Calculated properties

LDA on r²SCAN+rVV10 geometries predicts that a shorted FeCAP made of (001)-oriented Pca21 Hf0.5Zr0.5O2 and Mo(110) electrodes (8 cation planes thick, ordered alloy, bcc Mo strained to fit the film, abrupt single-domain model, polarization counted from cubic fluorite, with Pt in place of the metal of the electrode's first plane at its top interface, at the bottom electrode) (remark: the same calculation in r2SCAN+rVV10 missed its lab check; an electrode reconstructed; includes any change in the interface's bonding) has a ΔΦB for electrons (P away from electrode − P toward electrode) of 0.31 eV.
PBEsol on r²SCAN+rVV10 geometries predicts that a polar orthorhombic Hf0.5Zr0.5O2(111) thin film (space group Pca2_1) with platinum (111) top and bottom electrodes shorted together (6 cation planes thick, ordered alloy, fcc Pt strained to fit the film, abrupt single-domain model, polarization counted from cubic fluorite, with 1/2 O removed for each outermost cation at its top interface, at the top electrode) (remark: the same calculation in r2SCAN+rVV10 missed its lab check; an electrode reconstructed; includes any change in the interface's bonding) has a ΔΦB for electrons (P away from electrode − P toward electrode) of -0.06 eV.
LDA on r²SCAN+rVV10 geometries gives a polar Pca2_1 HfO2(001) slab between the Ti faces of two TiN(111) electrodes shorted together (8 cation planes thick, rock-salt TiN strained to fit the film, abrupt single-domain model, polarization counted from cubic fluorite, with 1/2 O removed for each outermost cation at its top interface, at the bottom electrode) (remark: the same calculation in r2SCAN+rVV10 missed its lab check; electrons in the film probably pin an interface's barrier; includes any change in the interface's bonding) a ΔΦB for electrons (P away from electrode − P toward electrode) of -0.24 eV.
RPBE on r²SCAN+rVV10 geometries predicts that a shorted FeCAP made of (001)-oriented Pca21 Hf0.5Zr0.5O2 and Rh(110) electrodes (8 cation planes thick, ordered alloy, fcc Rh strained to fit the film, abrupt single-domain model, polarization counted from cubic fluorite) (remark: the same calculation in r2SCAN+rVV10 missed its lab check; includes any change in the interface's bonding) has a ΔΦB for electrons (P away from electrode − P toward electrode) of -0.40 eV.
r²SCAN+rVV10 gives a polar Pca2_1 Hf0.5Zr0.5O2(001) slab between the Ti faces of two TiN(111) electrodes shorted together (8 cation planes thick, ordered alloy, rock-salt TiN strained to fit the film, abrupt single-domain model, polarization counted from cubic fluorite, with Ru in place of the metal of the electrode's first plane at its top interface, at the bottom electrode) (remark: this method missed its lab check; includes any change in the interface's bonding) a ΔΦB for electrons (P away from electrode − P toward electrode) of 0.78 eV and an effective screening length λ_eff of 0.060 angstrom.
r²SCAN+rVV10 predicts that a shorted capacitor of wurtzite AlN (0001) between Pt(111) electrodes (8 cation planes thick, fcc Pt strained to fit the film, abrupt single-domain model, with 1/3 N removed and 1/3 O added for each outermost cation at its top interface, at the top electrode) (remark: this method missed its lab check; an electrode reconstructed; includes any change in the interface's bonding) has a ΔΦB for electrons (P away from electrode − P toward electrode) of 0.72 eV and an effective screening length λ_eff of 0.024 angstrom.
PBEsol on r²SCAN+rVV10 geometries gives a shorted FeCAP made of (001)-oriented Pca21 ZrO2 and Mo(110) electrodes (10 cation planes thick, bcc Mo strained to fit the film, abrupt single-domain model, polarization counted from cubic fluorite) (remark: the same calculation in r2SCAN+rVV10 missed its lab check; includes any change in the interface's bonding) a ΔΦB for electrons (P away from electrode − P toward electrode) of 0.03 eV.
PBEsol on r²SCAN+rVV10 geometries gives a shorted capacitor of polar (Pca21) HfO2 (001) between W(110) electrodes (8 cation planes thick, bcc W strained to fit the film, abrupt single-domain model, polarization counted from cubic fluorite, with 1/2 N added for each outermost cation at its top interface, at the bottom electrode) (remark: the same calculation in r2SCAN+rVV10 missed its lab check; includes any change in the interface's bonding) a ΔΦB for electrons (P away from electrode − P toward electrode) of -0.52 eV.
LDA on r²SCAN+rVV10 geometries predicts that a shorted FeCAP made of (111)-oriented Pca21 ZrO2 and Ru(0001) electrodes (6 cation planes thick, hcp Ru strained to fit the film, abrupt single-domain model, polarization counted from cubic fluorite, with 1/2 N added for each outermost cation at its top interface, at the top electrode) (remark: the same calculation in r2SCAN+rVV10 missed its lab check; includes any change in the interface's bonding) has a ΔΦB for electrons (P away from electrode − P toward electrode) of -0.12 eV.
LDA on r²SCAN+rVV10 geometries gives a shorted FeCAP made of (001)-oriented Pca21 Hf0.5Zr0.5O2 and Ni(110) electrodes (8 cation planes thick, ordered alloy, fcc Ni strained to fit the film, abrupt single-domain model, polarization counted from cubic fluorite) (remark: the same calculation in r2SCAN+rVV10 missed its lab check; includes any change in the interface's bonding) a ΔΦB for electrons (P away from electrode − P toward electrode) of -0.87 eV.
LDA on r²SCAN+rVV10 geometries predicts that a polar orthorhombic ZrO2(111) thin film (space group Pca2_1) with chromium (111) top and bottom electrodes shorted together (6 cation planes thick, bcc Cr strained to fit the film, abrupt single-domain model, polarization counted from cubic fluorite) (remark: the same calculation in r2SCAN+rVV10 missed its lab check; the electrode is strained by up to 6.5%; an electrode reconstructed; sensitive to spin; includes any change in the interface's bonding) has a ΔΦB for electrons (P away from electrode − P toward electrode) of -0.32 eV.
LDA on r²SCAN+rVV10 geometries predicts that a short-circuited TiC(110)/Hf0.5Zr0.5O2(001)/TiC(110) capacitor with a ferroelectric Pca2_1 film (8 cation planes thick, ordered alloy, rock-salt TiC strained to fit the film, single domain, polarization counted from cubic fluorite) (remark: the same calculation in r2SCAN+rVV10 missed its lab check; an electrode reconstructed; an interface reacted; includes any change in the interface's bonding) has a ΔΦB for electrons (P away from electrode − P toward electrode) of 0.51 eV.
PBEsol on r²SCAN+rVV10 geometries gives a shorted capacitor of polar (Pca21) HfO2 (001) between Si-ended WSi2(001) electrodes (8 cation planes thick, tetragonal WSi2 strained to fit the film, abrupt single-domain model, polarization counted from cubic fluorite) (remark: the same calculation in r2SCAN+rVV10 missed its lab check; includes any change in the interface's bonding) a ΔΦB for electrons (P away from electrode − P toward electrode) of -0.92 eV.
r²SCAN+rVV10 gives the short-circuited V/PbTiO3/V heterostructure (tetragonal P4mm film, all layers (001)-oriented) (16 cation planes thick, ending in TiO2 below and PbO above, bcc V strained to fit the film, abrupt single-domain model, at the bottom electrode) (remark: this method missed its lab check; the electrode is strained by up to 7.9%; carriers spilled into the film in r2SCAN+rVV10, so barriers and fields reflect a pinned band edge, not the interface; electrons in the film probably pin an interface's barrier; sensitive to the k-mesh; includes any change in the interface's bonding) a ΔΦB for electrons (P away from electrode − P toward electrode) of 0.22 eV.
PBEsol with a finer k-mesh on r²SCAN+rVV10 geometries predicts that a shorted capacitor of wurtzite Al0.86B0.14N (0001) between Rh(111) electrodes (8 cation planes thick, ordered alloy with zigzag chains of the rarer cation, fcc Rh strained to fit the film, abrupt single-domain model) (remark: the same calculation in r2SCAN+rVV10 missed its lab check; includes any change in the interface's bonding) has a ΔΦB for electrons (P away from electrode − P toward electrode) of 0.80 eV.
LDA on r²SCAN+rVV10 geometries gives a shorted thin-film capacitor of wurtzite-structured Al0.67Sc0.33N(0001) with Ti-terminated TiN(111) as top and bottom electrodes (8 cation planes thick, ordered alloy with zigzag chains of the rarer cation, rock-salt TiN strained to fit the film, abrupt single-domain model, with 1/3 H added for each outermost cation at its top interface, at the bottom electrode) (remark: the same calculation in r2SCAN+rVV10 missed its lab check; the electrode is strained by up to 5.6%; includes any change in the interface's bonding) a ΔΦB for electrons (P away from electrode − P toward electrode) of -0.95 eV.
r²SCAN+rVV10 gives a shorted thin-film capacitor of wurtzite-structured ZnO(0001) with N-terminated TiN(111) as top and bottom electrodes (8 cation planes thick, rock-salt TiN strained to fit the film, single domain) (remark: this method missed its lab check; an electrode reconstructed; an interface reacted; includes any change in the interface's bonding) a ΔΦB for electrons (P away from electrode − P toward electrode) of 0.32 eV and an effective screening length λ_eff of 0.017 angstrom.
PBEsol with a finer k-mesh on r²SCAN+rVV10 geometries gives the Co(0001)/w-Al0.67Sc0.33N(0001)/Co(0001) junction in short circuit (8 cation planes thick, ordered alloy with zigzag chains of the rarer cation, hcp Co strained to fit the film, abrupt single-domain model) (remark: the same calculation in r2SCAN+rVV10 missed its lab check; an electrode reconstructed; includes any change in the interface's bonding) a ΔΦB for electrons (P away from electrode − P toward electrode) of -0.09 eV.
LDA on r²SCAN+rVV10 geometries predicts that a shorted capacitor of wurtzite ZnO (0001) between Zr(0001) electrodes (8 cation planes thick, hcp Zr strained to fit the film, single domain) (remark: the same calculation in r2SCAN+rVV10 missed its lab check; an interface reacted; sensitive to the k-mesh; a band edge is near the Fermi level in r2SCAN+rVV10, so carriers may spill into the film; includes any change in the interface's bonding) has a ΔΦB for electrons (P away from electrode − P toward electrode) of 0.02 eV.
PBEsol on r²SCAN+rVV10 geometries gives a shorted capacitor of wurtzite Al0.67Sc0.33N (0001) between Ru(0001) electrodes (8 cation planes thick, ordered alloy with zigzag chains of the rarer cation, hcp Ru strained to fit the film, abrupt single-domain model, with 1 N added for each outermost cation at its top interface, at the top electrode) (remark: the same calculation in r2SCAN+rVV10 missed its lab check; includes any change in the interface's bonding) a ΔΦB for electrons (P away from electrode − P toward electrode) of 0.41 eV.
r²SCAN+rVV10 predicts that a shorted capacitor of wurtzite Al0.67Sc0.33N (0001) between Mo(110) electrodes (8 cation planes thick, ordered alloy with zigzag chains of the rarer cation, bcc Mo strained to fit the film, single domain, with Y in place of all the outermost cations at its top interface, at the bottom electrode) (remark: this method missed its lab check; an interface reacted; carriers spilled into the film in r2SCAN+rVV10, so barriers and fields reflect a pinned band edge, not the interface; includes any change in the interface's bonding) has a ΔΦB for electrons (P away from electrode − P toward electrode) of -0.55 eV and an effective screening length λ_eff of -0.021 angstrom.
r²SCAN+rVV10 predicts that a zero-bias (short-circuit) wurtzite GaN(0001) capacitor with two SrO-terminated SrVO3(001) contacts (8 cation planes thick, cubic perovskite SrVO3 strained to fit the film, abrupt single-domain model) (remark: this method missed its lab check; an electrode reconstructed; sensitive to spin; carriers spilled into the film in r2SCAN+rVV10, so barriers and fields reflect a pinned band edge, not the interface; includes any change in the interface's bonding) has a ΔΦB for electrons (P away from electrode − P toward electrode) of 3.00 eV and an effective screening length λ_eff of 0.114 angstrom.
LDA on r²SCAN+rVV10 geometries predicts that a shorted thin-film capacitor of wurtzite-structured ZnO(0001) with Hf-terminated HfN(111) as top and bottom electrodes (8 cation planes thick, rock-salt HfN strained to fit the film, single domain) (remark: the same calculation in r2SCAN+rVV10 missed its lab check; an interface reacted; sensitive to the k-mesh; a band edge is near the Fermi level in r2SCAN+rVV10, so carriers may spill into the film; includes any change in the interface's bonding) has a ΔΦB for electrons (P away from electrode − P toward electrode) of 0.15 eV.
PBEsol with a finer k-mesh on r²SCAN+rVV10 geometries predicts that a shorted thin-film capacitor of wurtzite-structured AlN(0001) with Ti-terminated TiN(111) as top and bottom electrodes (8 cation planes thick, rock-salt TiN strained to fit the film, abrupt single-domain model, with 1/3 N removed for each outermost cation at its top interface, at the bottom electrode) (remark: the same calculation in r2SCAN+rVV10 missed its lab check; sensitive to spin; includes any change in the interface's bonding) has a ΔΦB for electrons (P away from electrode − P toward electrode) of -0.27 eV.